DFT results

[hybrid DFT (HSE06)] K3In3RuO8 (R-3m): calculated least direct gap = 1.88 eV
[DFT (r2SCAN)] NbPd2Au (Pmmn): mean Bader charge (Nb) = 1.53 e, mean Bader charge (Pd) = -0.42 e, mean Bader charge (Au) = -0.69 e
[DFT (r2SCAN)] Zr3Mn2Pt (P4/mmm): nearest neighbours (Zr–Mn) = 2.87 Å, nearest neighbours (Zr–Pt) = 2.88 Å
[r2SCAN shifted to the HSE06 gap] triclinic Ti2ON2 (P1): calculated onset above band gap = 0.36 eV, onset of direct absorption at 10 per μm = 2.89 eV, direct absorption at 589 nm = 0.20 per μm, efficiency of an ideal solar cell 0.5 μm thick by direct absorption = 14.1 %